Within PBEsol, the (010) surface of gold oxide Au<sub>3</sub>O<sub>4</sub> in P2<sub>1</sub>/c, #14 (13.6 Å slab) is found to have a surface energy σ of 0.8 J/m^2.
Within HSE06, the (100) surface of MgHg2Te3 in Cmc21 (20.6 Å film) is found to have a surface energy σ of 0.1 J/m^2.
Within r2SCAN, the (0001) surface of Mg-Pd-Au compound MgPd<sub>3</sub>Au<sub>3</sub> in P6<sub>3</sub>/m, #176 (9.3 Å slab) is found to have a surface energy σ of 1.1 J/m^2.
Within MACE-MPA-0 (machine-learned potential), the (001) surface of calcium nickel silicide CaNi<sub>4</sub>Si<sub>2</sub> in P4<sub>2</sub>/mnm, #136 (5.4 Å slab) is found to have a surface energy σ of 1.7 J/m^2.
The (100) surface of Zr3CP in Cmcm (5.2 Å film) was studied in BLYP (remark: doubtful: it includes the strain energy of another functional's geometry), where its surface energy σ equals 2.0 J/m^2.
Within LDA, the (100) surface of calcium cobalt arsenide CaCo<sub>2</sub>As<sub>2</sub> in P4/nmm, #129 (6.1 Å slab) (remark: doubtful: it includes the strain energy of another functional's geometry) is found to have a surface energy σ of 1.3 J/m^2.
Within HSE06, WMoGe<sub>2</sub>Si<sub>2</sub> (010) in Amm2, #38 (6.9 Å slab) (remark: doubtful: it includes the strain energy of another functional's geometry) is found to have a surface energy σ of 2.3 J/m^2.
Within SevenNet-l3i5 (machine-learned potential), the (110) surface of rubidium magnesium cadmium fluoride Rb<sub>2</sub>MgCdF<sub>6</sub> in Fm-3m, #225 (9.0 Å slab) is found to have a surface energy σ of 0.7 J/m^2.
Within HSE06, the (001) surface of Ca-Cu-In compound CaCu<sub>2</sub>In in Pmma, #51 (7.2 Å slab) (remark: doubtful: it includes the strain energy of another functional's geometry) is found to have a surface energy σ of 0.7 J/m^2.
The (111) surface of scandium indium nitride Sc<sub>6</sub>In<sub>2</sub>N in Fm-3m, #225 (15.4 Å slab) was studied in LDA (remark: doubtful: it includes the strain energy of another functional's geometry), where its surface energy σ equals 1.5 J/m^2.
Within r2SCAN, the (110) surface of Mn-Fe-Ni compound MnFe<sub>2</sub>Ni<sub>3</sub> in Amm2, #38 (3.7 Å slab) is found to have a surface energy σ of 2.3 J/m^2.
Within LDA, the (010) surface of strontium trisulfide (SrS<sub>3</sub>) in Aea2, #41 (4.0 Å slab) (remark: doubtful: it includes the strain energy of another functional's geometry) is found to have a surface energy σ of 0.4 J/m^2.
The (11-20) surface of Hf-Pd-Ni-Al compound HfPdNiAl in P-6m2, #187 (8.3 Å slab) was studied in HISS (remark: doubtful: it includes the strain energy of another functional's geometry), where its surface energy σ equals 2.1 J/m^2.
Bi<sub>2</sub>SSe<sub>2</sub> (001) in Pnma, #62 (11.2 Å slab) was studied in PET-OMAD-S (machine-learned potential), where its surface energy σ equals 0.3 J/m^2.
Within PET-MAD-S 1.6 (machine-learned potential), the (100) surface of yttrium copper silicide YCuSi<sub>3</sub> in P2/m, #10 (7.9 Å slab) is found to have a surface energy σ of 1.3 J/m^2.
The (010) surface of iron(II) tantalate (FeTa<sub>2</sub>O<sub>6</sub>) in C2/m, #12 (3.8 Å slab) was studied in r2SCAN, where its surface energy σ equals 0.9 J/m^2.
Within SevenNet-l3i5 (machine-learned potential), the (001) surface of La-Ir-In compound LaIrIn<sub>2</sub> in Cmcm, #63 (4.1 Å slab) is found to have a surface energy σ of 0.8 J/m^2.
Within r2SCAN, the (11-20) surface of calcium indium germanide CaIn<sub>2</sub>Ge<sub>2</sub> in P-3m1, #164 (6.6 Å slab) is found to have a surface energy σ of 0.7 J/m^2.
Within PBEsol, the (110) surface of Mg-Ag-Zn compound MgAg<sub>2</sub>Zn in Fm-3m, #225 (9.0 Å slab) is found to have a surface energy σ of 1.0 J/m^2.
Within HSE06, the (110) surface of Zr-Ru-Co-Ga compound ZrRuCoGa in F-43m, #216 (4.3 Å slab) (remark: doubtful: it includes the strain energy of another functional's geometry) is found to have a surface energy σ of 2.2 J/m^2.
Measurements on Co (β (HCP), P63/mmc) find a mean surface energy of 2.1 J/m². α-cobalt (0001) in P6<sub>3</sub>/mmc, #194 (9.9 Å slab) was studied in LDA (VWN) (remark: doubtful: it includes the strain energy of another functional's geometry), where its surface energy σ equals 2.8 J/m^2.
The (110) surface of Ti-Rh compound TiRh<sub>8</sub> in I4/mmm, #139 (5.7 Å slab) was studied in PBEsol, where its surface energy σ equals 2.6 J/m^2.
Ga<sub>5</sub>NPAs<sub>3</sub> (010) in Imm2, #44 (7.6 Å slab) was studied in PBEsol, where its surface energy σ equals 0.7 J/m^2.
The (10-10) surface of Ca-Ag-Ga-Sn compound Ca<sub>3</sub>AgGa<sub>3</sub>Sn<sub>2</sub> in P-62m, #189 (18.8 Å slab) was studied in MACE-MPA-0 (machine-learned potential), where its surface energy σ equals 0.7 J/m^2.
Within MS1, NaFeGe<sub>2</sub>O<sub>6</sub> pyroxene (001) (10.5 Å slab) (remark: not the ground state; doubtful: it includes the strain energy of another functional's geometry) is found to have a surface energy σ of 1.1 J/m^2.
Cd<sub>3</sub>S<sub>2</sub>Te (010) in Fdd2, #43 (12.8 Å slab) was studied in r2SCAN, where its surface energy σ equals 0.3 J/m^2.
Ti<sub>4</sub>GaC<sub>2</sub>S (11-20) in P-6m2, #187 (6.2 Å slab) was studied in PBEsol, where its surface energy σ equals 2.5 J/m^2.
The (101) surface of Cr-Rh-Zn compound Cr<sub>2</sub>Rh<sub>3</sub>Zn in P4/mmm, #123 (11.3 Å slab) was studied in PBEsol (remark: doubtful), where its surface energy σ equals 2.2 J/m^2.
Within PBEsol, the (111) surface of rubidium ruthenium iodide Rb<sub>2</sub>RuI<sub>6</sub> in Fm-3m, #225 (19.1 Å slab) is found to have a surface energy σ of 0.1 J/m^2.
Within SevenNet-l3i5 (machine-learned potential), the (11-20) surface of strontium yttrium sulfide SrY<sub>2</sub>S<sub>3</sub> in P-3m1, #164 (4.0 Å slab) is found to have a surface energy σ of 0.8 J/m^2.
The (110) surface of Sr-Ca-Al compound SrCa<sub>2</sub>Al in P4mm, #99 (8.2 Å slab) was studied in r2SCAN, where its surface energy σ equals 0.5 J/m^2.
The (110) surface of Ir3PtAl4 in P4/mmm (8.2 Å film) was studied in PET-MAD-S 1.6 (machine-learned potential), where its surface energy σ equals 2.2 J/m^2.